Task: estimate the HSE06 hybrid DFT result for CsRbK4I6 [C2/m].
Answer: mean I-site bond distance (CN = 6) 3.657 Å